Simulation summary

With DFT (r2SCAN), we obtain for Y$_2$HfN$_3$(10-10) (P-3m1) (8.6 Å thick film) a mean distance to the nearest neighbour of 2.219 Å, a distance between the film's outermost nuclei of 7.573 Å and a shortest distance between two atoms of 2.032 Å.
Calculations on Nb$_3$PdS$_6$(11-20) (R-3) (11.6 Å thick film) with DFT (r2SCAN) yield a mean distance to the nearest neighbour of 2.382 Å, a distance between the film's outermost nuclei of 11.46 Å and a shortest distance between two atoms of 2.289 Å.
With HSE06+D3, we obtain for a sheet of Sb6SSe3Te5 (Cm) (1 layer) a mean distance to the nearest neighbour of 2.799 Å, a height between the outermost atoms of 7.343 Å, a lattice constant a of 4.121 Å and a lattice constant b of 21.56 Å.
Calculations on Pb$_3$CdSeTe$_3$(0 1 0) (Cm) (6.6 Å thick film) with hybrid DFT (HSE06) yield a mean distance to the nearest neighbour of 2.857 Å, a distance between the film's outermost nuclei of 4.793 Å and a shortest distance between two atoms of 2.519 Å.
Calculations on the (1 1 0) surface of Cu$_2$GeS$_3$ (copper germanium sulphide) (Cmc2$_1$) (11.1 Å thick film) with hybrid DFT (HSE06) yield a mean distance to the nearest neighbour of 2.216 Å, a distance between the film's outermost nuclei of 9.749 Å and a shortest distance between two atoms of 2.134 Å.
Calculations on a film, in (100) orientation, of SrZn$_2$Al$_2$ (slab thickness of about 8 Å, indexed in the ordered cell, Al atoms nearest the surface replaced with In) with DFT-PBEsol yield a mean distance to the nearest neighbour of 2.694 Å, a height between the outermost atoms of 6.585 Å and a distance from a replaced site to the nearest atom of the rest of the film of 2.679 Å.
Calculations on V$_2$RhPd$_2$(0 0 1) (I4/mmm) (9.4 Å thick film) with DFT (r2SCAN) yield a mean distance to the nearest neighbour of 2.635 Å, a distance between the film's outermost nuclei of 7.257 Å and a shortest distance between two atoms of 2.629 Å.
Calculations on Ta$_4$Mn(1 1 0) (I4/m) (10.2 Å thick film) with DFT (r2SCAN) yield a mean distance to the nearest neighbour of 2.631 Å, a distance between the film's outermost nuclei of 8.591 Å and a shortest distance between two atoms of 2.486 Å.
Calculations on Pb$_3$CdS$_2$Se$_2$(10-10) (R-3m) (3.6 Å thick film) with hybrid DFT (HSE06) yield a mean distance to the nearest neighbour of 2.650 Å, a distance between the film's outermost nuclei of 3.923 Å and a shortest distance between two atoms of 2.377 Å.
With DFT-PBEsol, we obtain for Ir$_3$Co(1 0 0) (Imm2) (8.1 Å thick film) a mean distance to the nearest neighbour of 2.521 Å, a distance between the film's outermost nuclei of 6.525 Å and a shortest distance between two atoms of 2.436 Å.
With DFT (r2SCAN), we obtain for TaTi$_2$O$_6$(11-20) (P-31m) (9.9 Å thick film) a mean distance to the nearest neighbour of 1.886 Å, a distance between the film's outermost nuclei of 9.427 Å and a shortest distance between two atoms of 1.822 Å.
With DFT (r2SCAN), we obtain for V$_{10}$Mo(0 0 1) (C2/m) (16.8 Å thick film) a mean distance to the nearest neighbour of 2.484 Å, a distance between the film's outermost nuclei of 15.70 Å and a shortest distance between two atoms of 2.308 Å.
With r2SCAN+D3(BJ), we obtain for a 2D sheet of RuI$_3$ (ruthenium triiodide) (P-31m) (thickness of 2 layers) a mean distance to the nearest neighbour of 2.679 Å, a height between the outermost atoms of 9.599 Å and a mean spacing of the layers of 6.541 Å.
With DFT (r2SCAN), we obtain for SrMg$_2$Pt(0 0 1) (Cmcm) (8.1 Å thick film) a mean distance to the nearest neighbour of 2.808 Å, a distance between the film's outermost nuclei of 6.955 Å and a shortest distance between two atoms of 2.679 Å.
With DFT-PBEsol, we obtain for a film, in (110) orientation, of Ti$_3$Fe$_2$Pd (slab thickness of about 8 Å, indexed in the ordered cell, Fe atoms nearest the surface replaced with Ru) a mean distance to the nearest neighbour of 2.535 Å, a height between the outermost atoms of 6.430 Å and a distance from a replaced site to the nearest atom of the rest of the film of 2.466 Å.
With DFT (r2SCAN), we obtain for Y$_4$Rh$_2$Au(10-11) (R-3m) (12.4 Å thick film) a mean distance to the nearest neighbour of 2.824 Å, a distance between the film's outermost nuclei of 11.34 Å and a shortest distance between two atoms of 2.705 Å.
Calculations on SrLaCo(1 0 0) (Cmcm) (3.9 Å thick film) with DFT-PBEsol (remark: doubtful: a label or description may not fit the structure that was computed) yield a mean distance to the nearest neighbour of 2.484 Å, a distance between the film's outermost nuclei of 5.803 Å and a shortest distance between two atoms of 2.180 Å.
With DFT (r2SCAN), we obtain for the (010) surface of Sc3AsTe2 (C2/c) (18.0 Å film) a mean distance to the nearest neighbour of 2.763 Å, a distance between the film's outermost nuclei of 16.81 Å and a shortest distance between two atoms of 2.661 Å.
Calculations on the (10-11) surface of Ir3Co2 (R-3m) (9.2 Å film) with DFT (r2SCAN) yield a mean distance to the nearest neighbour of 2.515 Å, a distance between the film's outermost nuclei of 8.118 Å and a shortest distance between two atoms of 2.425 Å.
With DFT-PBEsol, we obtain for a film, in (0001) orientation, of Mg$_4$IrCu$_2$ (slab thickness of about 14 Å, indexed in the ordered cell, Mg atoms nearest the surface replaced with Al) a mean distance to the nearest neighbour of 2.551 Å, a height between the outermost atoms of 11.81 Å and a distance from a replaced site to the nearest atom of the rest of the film of 2.435 Å.
Calculations on the (110) surface of La3Ag2Zn (P4/mmm) (10.6 Å film) with DFT (r2SCAN) yield a mean distance to the nearest neighbour of 3.141 Å, a distance between the film's outermost nuclei of 8.194 Å and a shortest distance between two atoms of 3.112 Å.
With DFT-PBEsol, we obtain for a film, in (100) orientation, of YHfSb (slab thickness of about 8 Å, indexed in the ordered cell, Y atoms nearest the surface replaced with Gd) a mean distance to the nearest neighbour of 3.015 Å, a height between the outermost atoms of 6.587 Å and a distance from a replaced site to the nearest atom of the rest of the film of 3.082 Å.
Calculations on the (11-20) surface of Ba2MgAu (R3m) (19.0 Å film) with DFT (r2SCAN) yield a mean distance to the nearest neighbour of 3.073 Å, a distance between the film's outermost nuclei of 17.21 Å and a shortest distance between two atoms of 2.648 Å.
Calculations on MgSc$_2$Ni(1 1 0) (P4/mmm) (4.5 Å thick film) with DFT (r2SCAN) yield a mean distance to the nearest neighbour of 2.601 Å, a distance between the film's outermost nuclei of 2.297 Å and a shortest distance between two atoms of 2.455 Å.
With DFT-PBEsol, we obtain for the (110) surface of Mn2FeAs (F-43m) (6.0 Å film) (remark: doubtful) a mean distance to the nearest neighbour of 2.382 Å, a distance between the film's outermost nuclei of 4.295 Å and a shortest distance between two atoms of 2.324 Å.
With DFT-PBEsol, we obtain for In$_3$Te$_2$(11-20) (R-3m) (6.5 Å thick film) a mean distance to the nearest neighbour of 2.988 Å, a distance between the film's outermost nuclei of 4.351 Å and a shortest distance between two atoms of 2.882 Å.
With DFT (r2SCAN), we obtain for the (010) surface of La2ZnRhO6 (P21/c) (5.7 Å film) a mean distance to the nearest neighbour of 2.028 Å, a distance between the film's outermost nuclei of 4.837 Å and a shortest distance between two atoms of 1.917 Å.
With DFT (r2SCAN), we obtain for LaScPd$_2$Ga$_2$(10-10) (P-3m1) (11.5 Å thick film) a mean distance to the nearest neighbour of 2.689 Å, a distance between the film's outermost nuclei of 10.26 Å and a shortest distance between two atoms of 2.462 Å.
Calculations on Mn$_2$Fe$_3$Al$_4$(10-10) (P-3m1) (3.5 Å thick film) with DFT-PBEsol yield a mean distance to the nearest neighbour of 2.404 Å, a distance between the film's outermost nuclei of 2.782 Å and a shortest distance between two atoms of 2.159 Å.
Calculations on Co$_2$AuCuSn$_4$(10-10) (P-3m1) (7.0 Å thick film) with DFT (r2SCAN) yield a mean distance to the nearest neighbour of 2.516 Å, a distance between the film's outermost nuclei of 5.624 Å and a shortest distance between two atoms of 2.473 Å.
With hybrid DFT (HSE06), we obtain for Hg$_2$Zn$_3$Se$_2$Te$_3$(11-20) (R3m) (6.5 Å thick film) a mean distance to the nearest neighbour of 2.537 Å, a distance between the film's outermost nuclei of 4.677 Å and a shortest distance between two atoms of 2.392 Å.
Calculations on Au$_3$Cu$_3$Ga(0001) (P6$_3$/m) (6.7 Å thick film) with DFT (r2SCAN) yield a mean distance to the nearest neighbour of 2.601 Å, a distance between the film's outermost nuclei of 4.716 Å and a shortest distance between two atoms of 2.556 Å.